Computed values

[ωB97M-V/C-PCM//B3LYP-D4 with no outer waters] complex formation step Au(CH₂N₅)(H₂O) + CH₂N₅⁻ ⇄ Au(CH₂N₅)₂⁻ + H₂O in aqueous medium, ligand, in any protonation state: 5-aminotetrazolate (remark: the same calculation in ωB97M-V/SMD missed its lab check): decadic logarithm of the complexation constant at 25 °C = 13.7
[r2SCAN-D4/SMD//B3LYP-D4 with no outer waters] the aqueous equilibrium [Ti(H2O)6]³⁺ + C3H2O4²⁻ ⇌ [Ti(C3H2O4)(H2O)4]⁺ + 2 H2O, ligand, in any protonation state: malonate (remark: the same calculation in ωB97M-V/SMD missed its lab check; the method's mean absolute error on like measurements is 10.1 log units): decadic logarithm of the complexation constant at 25 °C = 26.4
[LC-ωPBE-D3(BJ)/SMD//B3LYP-D4 with no outer waters] aqueous complexation reaction [Mn(C₃H₄N₂)(H₂O)₅]2+ + C₃H₄N₂ = [Mn(C₃H₄N₂)₂(H₂O)₄]2+ + H₂O, ligand, in any protonation state: imidazole (remark: the same calculation in ωB97M-V/SMD missed its lab check; the method's mean absolute error on like measurements is 10.4 log units): decadic logarithm of the complexation constant at 25 °C = 3.0
[PBE0-D3(BJ)/SMD//B3LYP-D4 with 12 explicit outer waters] [Ir(H₂O)₆]³⁺ + C₂H₂N₃⁻ ⇌ [Ir(C₂H₃N₃)(OH)(H₂O)₄]²⁺ + H₂O in water, ligand, in any protonation state: 1,2,4-triazole (remark: the same calculation in ωB97M-V/SMD missed its lab check; the method's mean absolute error on like measurements is 3.3 log units): decadic logarithm of the complexation constant at 25 °C = 19.7
[r2SCAN-D4/SMD//B3LYP-D4 with no outer waters] binding of C₂O₄²⁻ to [Ti(H₂O)₆]³⁺ in water to give [Ti(C₂O₄)(H₂O)₄]⁺ and 2 H₂O, ligand, in any protonation state: oxalate (remark: the same calculation in ωB97M-V/SMD missed its lab check; the method's mean absolute error on like measurements is 10.1 log units): decadic logarithm of the complexation constant at 25 °C = 25.2
[PBE0-D3(BJ)/SMD//B3LYP-D4 with 12 explicit outer waters] ligand substitution [Fe(H₂O)₆]³⁺ + C₆H₈N₃O₂⁻ → [Fe(C₆H₉N₃O₂)(OH)(H₂O)₃]²⁺ + 2 H₂O in water, ligand, in any protonation state: L-histidinate (remark: the same calculation in ωB97M-V/SMD missed its lab check; the method's mean absolute error on like measurements is 3.3 log units): decadic logarithm of the complexation constant at 25 °C = 13.0
[ωB97M-V/SMD//B3LYP-D4 with no outer waters] complexation of [Mg(H₂O)₆]²⁺ by C₁₀H₁₂N₂O₈⁴⁻ in aqueous solution, forming [Mg(C₁₀H₁₂N₂O₈)(H₂O)]²⁻ and releasing 5 H₂O, ligand, in any protonation state: ethylenediaminetetraacetate (remark: this method missed its lab check; the method's mean absolute error on like measurements is 9.3 log units): decadic logarithm of the complexation constant at 25 °C = 34.3, standard Gibbs free energy change for the reaction at 25 °C = -195.8 kJ mol⁻¹
[r2SCAN-D4/SMD//B3LYP-D4 with 12 explicit outer waters] reaction [Cu(H₂O)₆]²⁺ + C₆H₆NO₆³⁻ ⇌ [Cu(C₆H₆NO₆)(H₂O)₂]⁻ + 4 H₂O in aqueous solution, ligand, in any protonation state: nitrilotriacetate (remark: the same calculation in ωB97M-V/SMD missed its lab check; the method's mean absolute error on like measurements is 2.9 log units): decadic logarithm of the complexation constant at 25 °C = 23.7